Computed values

| Compound | Case | Functional | Remark | C 1s core-level binding energy (CLBE, from the surface's pre-adsorption vacuum level, aligned to one measured peak) [eV] |
|---|---|---|---|---|
| α-cristobalite SiO2(101) with 2.4 OSiMe3 and 2.4 OH per nm² | C atom (in a molecule with no bond to the surface; bonded to 3 H and C) of intact adsorbed acetic acid, coverage 0.61 per nm² | PBEsol ΔSCF on r2SCAN+rVV10 geometries | its lab check passed, but had no case like this; one of several forms of this termination; at best metastable, as a reacted form is lower | 290.52 |